DFT results

rev-vdW-DF2 run on rhombohedral Ca4Se3 (R-3m) finished: cell volume per atom = 28.4 A^3/atom